Computed values

* MnFeCrO₄ (Imma, orthorhombic): r²SCAN+U volume 11 Å³ per atom